Calculations on the (120) surface of Mg2AlAsN4 [Pmn21] with r²SCAN yield a surface energy per unit area of 1.64 J m⁻².
With r²SCAN, we obtain for AgHgSeF (111) [Pmma] a VBM depth below vacuum of 5.21 eV.